PBEsol gives the band of the bend of OH bonded to Si (mixed with the Si-O stretch of OH bonded to Si; motion of the slab's own bonds; one mode per cell) at the reacting site after the step O-MoOCl3* + H2S → O-MoOCl2(SH)* + HCl (earlier: MoOCl4 binds at O-H and loses Cl as HCl) on OH-terminated α-cristobalite SiO2(101) with 4.9 single Si-OH groups per nm² (1.6 nm² cell) (remark: not checked against measurements; the product may have lower forms; less sure, as it couples to atoms that were held) an infrared intensity (per cell, field normal to the surface) of 34 km/mol.